Calculated properties

Ga₄SbSi₃P₃N₁₂ [#218] | r2SCAN | bulk modulus 176 GPa
NbGe2 [Fddd] | r2SCAN | volume 16.3 Å³ per atom
Cu₃ZnScTe₄ [#215] | HSE06 | calculated least direct gap 2.12 eV
RuRh₃In₄ [#146] | r2SCAN+rVV10 | density 10.69 g/cm³ | energy above competing phases 195 meV/atom | cohesive energy 4.59 eV/atom | states at Fermi level 0.70 per eV per atom
MoO₃ [#26] | r2SCAN+rVV10 | formation energy -2.07 eV per atom; vs experimental value: MoO3 (Pnma): formation enthalpy = -755.3 kJ/mol (298 K)
Pt₂ThSe₄ [#88] | r2SCAN | volume 23.2 Å³ per atom
HgSiSe₃ [#20] | r2SCAN | bulk modulus 28 GPa
MgCdSb₄ [#5] | r2SCAN+rVV10 | lattice thermal conductivity in its best direction at 300 K by the Boltzmann equation in r2SCAN 1.97 W/(m K)
CuScS₂ [#186] | r2SCAN | magnetic moment 0.00 μB per atom
AlB2-type LuB₂ | r2SCAN | magnetic moment 0.00 μB per atom
Ga₃Mo₄Se₁₀S [#150] | DD-r2SCANH with spin-orbit coupling | calculated band gap 1.62 eV
Ti₂VMn₅Co₄Ge₄ [#111] | r2SCAN | largest atomic moment 3.17 μB | magnetisation 0.24 T | size of the spin polarisation at Fermi level 100 % | lead of parallel spins over the best other order 5 meV per magnetic atom
Bi₃InTe₄ [#6] | r2SCAN+rVV10, from the Fermi surface | mean plasma frequency 0.98 eV
pyrolusite (MnO₂), gap: HSE06, wavelength: 589, thickness: 500 | an independent-particle absorption spectrum (r2SCAN+U, shifted to HSE06's gap) | calculated height of the onset of absorption above the band gap 0.55 eV | refractive index at 589 nm 3.19 | birefringence at 589 nm 0.020; vs experimental value: refractive index = 2.4 (pyrolusite, at 589 nm)
BeSi₂ [#63] | r2SCAN | formation energy 0.35 eV per atom
MnTa₂NbS₆ [#2] | r2SCAN | formation energy -1.19 eV per atom
NdAlO3 [R-3c] | HSE06 (remark: 4f levels left out) | calculated band gap 5.75 eV
paramontroseite VO2 [Pnma] | r2SCAN | shear modulus 59 GPa | Young's modulus 145 GPa
Be₅Te₄Se [#160], temperature: 300 | Boltzmann equation in PET-MAD, on a structure that the potential relaxed and DFT didn't | mean lattice thermal conductivity at 300 K by the Boltzmann equation in a learned potential 36.58 W/(m K) | lattice thermal conductivity in its best direction at 300 K by the Boltzmann equation in a learned potential 42.01 W/(m K) | lattice thermal conductivity in its worst direction at 300 K by the Boltzmann equation in a learned potential 25.74 W/(m K) | ratio of the best direction's lattice thermal conductivity to the worst's at 300 K by the Boltzmann equation in a learned potential 1.63 | mean lattice thermal conductivity with one isotope of each element at 300 K by the Boltzmann equation in a learned potential 50.98 W/(m K) | mean width of the phonons, as a share of their frequency, at 300 K by the Boltzmann equation in a learned potential 0.44 %
TiW₃ [#225] | r2SCAN | formation energy -0.04 eV per atom
Ru₂Ga₂Ge₆Te₃ [#187] | r2SCAN | bulk modulus 76 GPa
CaLaO₂ [#141] | r2SCAN | contrast of the reflectance between polarisations at 633 nm 11 points | mean ε2 of the transitions between bands from 800 to 2500 nm 3.8 | mean absorption of a small sphere in water from 700 to 1350 nm 12.4 μm² per μm³ | mean absorption of a small sphere in water from 400 to 700 nm 47.4 μm² per μm³
BaY₂ReIrH₁₂ [#160] | r2SCAN with the gap of HSE06, with independent particles | film's extinction coefficient k at 193 nm 1.26 | film's refractive index n at 193 nm 2.67
Ba4In2Te2Se5 [P4/mbm] | AMSET without the carriers' screening of phonons (r2SCAN's bands fitted to HSE06's, with spin-orbit coupling) | share of polar phonons in the pure crystal's scattering of holes at 900 K 98 % | ratio of the best axis's peak power factor with holes at 900 K by AMSET to the worst axis's at that doping 3.6 | peak power factor with holes at 900 K by AMSET along the best axis 3.1 μW/(cm K²) | conductivity with 10¹⁹ holes per cm³ at 900 K by AMSET 2 S/cm | mobility with 10¹⁹ holes per cm³ at 900 K by AMSET 1 cm²/(V s)